Calculated properties

compound, space group, system, method, remark, electron effective mass [m_e]
hexagonal C1 Ge1, No. 194, -, GFN1-xTB (tight binding), doubtful: it relaxed to a cell whose proportions differ from the given one's by over 8%, 0.37
tetragonal C3 Si2 Sn1, No. 119, +2.4% biaxial strain in the (001) plane, SCAN, -, 0.29
Ba4PbTi5O15, P4/mmm, -1% uniaxial strain along [110], DFT-r2SCAN, -, 0.66
monoclinic O10 Ta3 V1, No. 6, -, DFT (LDA), doubtful, 1.67
trigonal Cd1 Te3 Zn2, No. 156, -, PBE+D3, -, 0.07
orthorhombic Ge1 Hf3 O8, No. 65, at 3 GPa, DFT-r2SCAN, -, 0.76
trigonal Al1 As2 Ga2 P1, No. 156, +1.5% biaxial strain in the (11-20) plane, AM05, -, 0.06
CdZnGa4O8, F-43m, +1.2% uniaxial strain along [110], DFT-PBE, -, 0.22
HfSiO4, F-43m, -1% biaxial strain in the (111) plane, DFT-PBE, -, 0.65
orthorhombic Al1 Ga2 N3, No. 71, -0.5% uniaxial strain along [001], DFT-PBEsol, -, 0.29
NaLiAl2O4, Pc, +1% biaxial strain in the (100) plane, DFT-PBE, -, 0.45
Tl2As2SnS6, P-3, +2.4% biaxial strain in the (0001) plane, GLLB-SC, -, 0.40